Calculated properties

Calculations on a 2D sheet of PbSn3S2Se2 with PET-OMat-S (machine-learned potential) yield a mixing enthalpy ΔH_mix with respect to Sn2SSe and Pb2SSe in the same 2D structure of 5.260 meV per atom.